LDA run on NiAuY [Imma] finished: density of states within about 0.2 eV of the Fermi energy = 0.631 states/eV per atom